Computed values

Task: estimate the optPBE-vdW result for Pd6TaSc in Amm2.
Answer: density of states within about 0.4 eV of the Fermi level 0.561 states/eV per atom

Task: estimate the r²SCAN result for Al3Ru4Ti in Cmmm (remark: doubtful: the average over energy may be far from the value at the Fermi level itself, and can even change the other way).
Answer: density of states within about 0.4 eV of the Fermi level 0.708 states/eV per atom

Task: estimate the PBEsol result for PtFe6Ni7 in P4/mmm (at 1.5 GPa).
Answer: density of states within about 0.4 eV of the Fermi level 0.928 states/eV per atom, spin polarisation near the Fermi level -31.93 % and largest spin moment on one atom 2.598 μB

Q: What does HSE06 give for In3N2Sb in P31m (-1% [0001] uniaxial strain)?
A: The density of states within about 0.4 eV of the Fermi level is 0.150 states/eV per atom.

Task: estimate the HISS result for AlNi12P3 in P4/mmm (under biaxial strain of +1.6% in the (100) plane).
Answer: density of states within about 0.4 eV of the Fermi level 0.366 states/eV per atom, energy relative to the unstrained cell 4.946 meV/atom and mean in-plane stress, positive in tension 4.521 GPa

Task: estimate the PBEsol result for Fe8Y2SiGe in Immm.
Answer: density of states within about 0.4 eV of the Fermi level 0.718 states/eV per atom, spin polarisation near the Fermi level -13.50 % and largest spin moment on one atom 1.851 μB

Q: What does LDA give for Al8N2P4SbAs in Amm2?
A: The density of states within about 0.4 eV of the Fermi level is 0.058 states/eV per atom.

Q: What does r²SCAN give for Sn6S2SeTe3 in Pmmm (on the lattice of Pb6S2SeTe3)?
A: The density of states within about 0.4 eV of the Fermi level is 0.074 states/eV per atom.